Calculated properties

VW2Te2Se4 (P3m1) | r2SCAN+rVV10 | formation energy per atom -0.49 eV atom⁻¹
vanadium(IV) sulfate (P1) | r2SCAN+U | formation energy per atom -1.67 eV atom⁻¹